| Formula | Symmetry | System | Functional | Remark | Result |
|---|---|---|---|---|---|
| Al3PAs2 | P3m1 | +3% shear strain between [11-20] and [0001] | GLLB-SC | - | directionally averaged hole effective mass (harmonic mean) 0.315 m₀ |
| CaAl2HfO6 | Imm2 | at 4 GPa | PBE | - | directionally averaged hole effective mass (harmonic mean) 1.176 m₀ |
| Al2 Ga1 In1 N4 | P-42m, #111 | - | PBEsol | - | directionally averaged hole effective mass (harmonic mean) 0.482 m₀ |
| Li2 Nb1 O6 Ta1 | R3, #146 | - | LAK | - | directionally averaged hole effective mass (harmonic mean) 2.362 m₀ |
| ordered In0.5Al0.5P | R3m, #160 | - | r²SCAN | - | directionally averaged hole effective mass (harmonic mean) 0.296 m₀ |
| Al1 Ga1 O6 Sc2 | Cm, #8 | constrained to the In2GaAlO6 lattice | PBEsol | doubtful: two programs disagree under PBEsol | directionally averaged hole effective mass (harmonic mean) 2.633 m₀ |
| LiCu3Al4O8 | C2 | - | PBEsol | doubtful | directionally averaged hole effective mass (harmonic mean) 6.538 m₀ |
| cubic hafnia | Fm-3m, #225 | - | MS2 | - | directionally averaged hole effective mass (harmonic mean) 0.704 m₀ |
| Al7As4Sb3 | R3m | -1.5% biaxial strain in the (0001) plane | PBE | - | directionally averaged hole effective mass (harmonic mean) 0.257 m₀; elastic strain energy 4.912 meV per atom; average of the two in-plane principal stresses (tension taken as positive) -2.005 GPa |
| S7 Se1 Sn2 Zr2 | P3m1, #156 | 2 GPa | r2SCAN+D3(BJ) | - | directionally averaged hole effective mass (harmonic mean) 0.334 m₀ |
| WSe3 (tungsten triselenide) | P4/ncc, #130 | -1% (001) biaxial strain | PBE+D3(BJ) | - | directionally averaged hole effective mass (harmonic mean) 0.628 m₀; elastic strain energy 2.383 meV per atom; average of the two in-plane principal stresses (tension taken as positive) -1.373 GPa |
| YGaAl4N6 | Cm | - | rev-vdW-DF2 | doubtful | directionally averaged hole effective mass (harmonic mean) 3.152 m₀ |
| ordered Sc0.6In0.4N | R-3m, #166 | - | PBE | - | directionally averaged hole effective mass (harmonic mean) 0.408 m₀ |
| O6 Sc2 Zn3 | R3m, #160 | constrained to the Zn3In2O6 lattice | PBEsol | - | directionally averaged hole effective mass (harmonic mean) 0.910 m₀ |
| As3 B2 Ga1 | Imm2, #44 | -0.5% (001) biaxial strain | PBE | - | directionally averaged hole effective mass (harmonic mean) 0.201 m₀; elastic strain energy 0.541 meV per atom; average of the two in-plane principal stresses (tension taken as positive) -1.035 GPa |
| Mg6 S4 Se1 Te1 | R3, #146 | - | PBEsol | - | directionally averaged hole effective mass (harmonic mean) 0.733 m₀ |